First-principles data

Task: estimate the r2SCAN result for the Zr vacancy (V_Zr) in baddeleyite (zirconium dioxide) (spin magnetic moments of 0 and 1 μB in charge states -2 and -3, respectively, metastable in charge state -3) (remark: one charge is never the lowest (negative U); one vibration describes it poorly; such barriers missed their lab check, and real ones can be far lower).
Answer: classical capture barrier from the configuration-coordinate curves (electron capture at charge -2) 0.19 eV

Task: estimate the HSE06 result for As on O's site in monoclinic HfO2 [P21/c] (on the O site with 3 Hf neighbours at a mean 2.08 Å, net spin 1 μB at charge 0 and 0 μB at charge -1) (remark: one charge is never the lowest (negative U); such barriers missed their lab check, and real ones can be far lower).
Answer: classical capture barrier from the configuration-coordinate curves (electron capture at charge 0) 0.45 eV and Marcus capture barrier (electron capture at charge 0) 0.45 eV